DFT results

| compound | space group | method | remark | result |
|---|---|---|---|---|
| CuNCO | R-3 | rev-vdW-DF2 | - | theoretical lowest direct bandgap 2.751 eV |
| Cu3 V1 | P6<sub>3</sub>/mmc | LDA | - | net magnetic moment μ 0.0 μB per atom |
| Ga2AlP3 | Cm | GLLB-SC | - | theoretical lowest direct bandgap 2.534 eV |
| Nb1 Pt2 V1 | P4/mmm | PET-OMat-S (machine-learned potential) | without LO-TO splitting | maximum zone-center phonon frequency (no LO-TO splitting) 281 cm-1 |
| Al3 Rh1 | P6<sub>3</sub>/mmc | PBEsol | - | frequency of the lowest Γ-point optical mode (negative values denote imaginary frequencies) 87.81 cm-1 |
| Co1 Ge1 V1 | I4mm | r²SCAN | - | electronic density of states near the Fermi level (within about 0.2 eV) 0.722 states/eV per atom; average Fermi velocity 1.767 10⁵ m/s; isotropic shear modulus μ (Hill approximation) 77.17 GPa; polycrystalline Young's modulus (Hill) 205.8 GPa; elastic tensor component C<sub>11</sub> 310.2 GPa; elastic tensor component C<sub>12</sub> 134.8 GPa |
| Fe2 Pd1 Pt1 | Pmmm | PBEsol | - | electronic density of states near the Fermi level (within about 0.2 eV) 0.641 states/eV per atom; average Fermi velocity 4.494 10⁵ m/s; spin polarization near the Fermi level -44.67 %; maximum site-projected spin moment 2.871 μB; m<sub>L</sub> (most magnetic element) 0.062 μB |
| K1 O2 Tm1 | R-3m | OFR2 | - | V/N 15 Å³ per atom |